Calculated properties

Formula	Space group	System	Theory	Remark	Result
ZnZrO3	R-3	-	PET-OMat-S (machine-learned potential)	-	elastic constant C44 20.90 GPa; Poisson's ratio (Hill average) 0.404; longitudinal speed of sound in a polycrystal 5.772 km/s; transverse speed of sound in a polycrystal 2.319 km/s; elastic Debye temperature 341.3 K
Cd₃Hg₂S₃Se₂	R3m, rhombohedral	-	GGA-PBEsol	-	bulk modulus 57 GPa
Zn2CdS2Se	P3m1	-	PET-MAD-S 1.6 (machine-learned potential)	-	formation energy -0.7 eV per atom
Mg4SiGeO8	F-43m	-	PET-MAD-S 1.6 (machine-learned potential)	-	transverse speed of sound in a polycrystal 5.412 km/s; elastic Debye temperature 836.3 K
MgPb₂SnTe₄	P2/m, monoclinic	-	GGA-PBEsol	-	volume 31 Å³ per atom
ZrTi3Ta4Si4	Amm2	-	r²SCAN	-	density of states within about 0.4 eV of the Fermi level 0.535 states/eV per atom; highest zone-centre vibration of the computed cell 407.4 cm⁻¹
CdMg₂S₃	P3m1, trigonal	-	MACE-MPA-0 (machine-learned potential)	-	volume 24 Å³ per atom
L1₂-ordered AgPt₃	-	+2% uniaxial strain along [110], other dimensions held	PET-OMat-S (machine-learned potential)	-	energy relative to the unstrained cell 5.350 meV/atom; uniaxial stress, positive in tension 5.142 GPa
Li2TlSbBr6	R-3	-	r2SCAN+rVV10+SOC	-	formation energy -1.3 eV per atom
Sr4Ag	Pm-3m	-	r²SCAN	-	lowest optical phonon at the zone centre (negative if imaginary) 42.21 cm⁻¹; electron-phonon coupling constant λ 0.169; electrons' mean free path at 300 K 15.34 nm
Hf₃Si	I4/mmm, tetragonal	-	vdW-DF-cx	-	volume 19 Å³ per atom
Al₂In₃P₃Sb₂	R3m, rhombohedral	+0.75% shear strain between [11-20] and [0001]	SevenNet-0 (machine-learned potential)	without LO-TO splitting	highest zone-center phonon frequency 400 cm⁻¹